Calculations on AlLiTe$_2$ in P$\bar{3}$m1, #164 with SCAN+rVV10 yield an electron effective mass m* of 0.28 m_e.
Calculations on SrBaNa$_2$Sb$_2$ in P$\bar{4}$m2, #115 with r2SCAN+D3(BJ) yield an electron effective mass m* of 0.35 m_e.
Calculations on YMgTlCl$_6$ in P312, #149 with LDA (remark: doubtful) yield an electron effective mass m* of 2.38 m_e.
With GLLB-SC, we obtain for SnGe$_3$Se$_2$STe in Pm, #6 an electron effective mass m* of 0.79 m_e.
With HSE06, we obtain for In2S2Te in I41md an electron effective mass m* of 0.25 m_e.
Calculations on Ba2AuP in Fm-3m with TASK yield an electron effective mass m* of 0.21 m_e.
With vdW-DF-cx, we obtain for PdSrH$_2$ in R$\bar{3}$m, #166 an electron effective mass m* of 0.25 m_e.
Calculations on YTeH in P-6m2 with MS-PBEl (remark: doubtful) yield an electron effective mass m* of 0.35 m_e.
Calculations on TaZn$_4$PN$_6$ in Cm, #8 with TASK yield an electron effective mass m* of 0.94 m_e.
With LDA, we obtain for HfGa$_2$CdO$_6$ in P$\bar{3}$m1, #164 an electron effective mass m* of 0.29 m_e.
Calculations on RbScZnCl6 in P312 with AK13 (remark: doubtful) yield an electron effective mass m* of 5.96 m_e.
Calculations on Zn$_4$Mg$_3$S$_7$ in R3m, #160 with PBEsol yield an electron effective mass m* of 0.20 m_e.
With PBEsol, we obtain for KRbCs$_2$ClF$_3$ in Pm, #6 an electron effective mass m* of 0.46 m_e.
Calculations on Cd$_2$MgSSe$_2$ in P3m1, #156 with r2SCAN yield an electron effective mass m* of 0.23 m_e.
Calculations on Zn$_3$Hg$_3$Mg$_2$Se$_8$ in P3m1, #156 with HSE06 yield an electron effective mass m* of 0.10 m_e.
With PBEsol, we obtain for GaCu$_2$BS$_4$ in I$\bar{4}$, #82 (remark: doubtful) an electron effective mass m* of 0.27 m_e.
Calculations on CdPb2S3 in Immm with HSE06 (remark: doubtful) yield an electron effective mass m* of 0.21 m_e.
Calculations on RhKSSe in R3m, #160 with LDA yield an electron effective mass m* of 0.37 m_e.
Calculations on SnIn$_2$ZnO$_6$ in R$\bar{3}$, #148 with r2SCAN yield an electron effective mass m* of 0.21 m_e.
With PBEsol, we obtain for CdSr$_2$S$_3$ in Immm, #71 an electron effective mass m* of 0.25 m_e.
Calculations on Cs3TeO4H in P-43m with mBEEF yield an electron effective mass m* of 1.13 m_e.
With PBEsol, we obtain for Ga4TeSe5 in P1 an electron effective mass m* of 0.11 m_e.
With r2SCAN+D4, we obtain for CaZnSSe in P-4m2 an electron effective mass m* of 0.24 m_e.
Calculations on BiLi$_2$Rb in Fm$\bar{3}$m, #225 with r2SCAN+D3(BJ) yield an electron effective mass m* of 0.11 m_e.